formula; space group; method; result
Y2Ir3ZnGa4; P-4m2, #115; r2SCAN meta-GGA; "shortest Ir–Ga bond length 2.49 angstrom; shortest Zn–Ga bond length 2.51 angstrom; shortest Y–Ir bond length 3.06 angstrom"
Ca3AgO4; Cmmm, #65; r2SCAN meta-GGA; calculated Eg 0.41 eV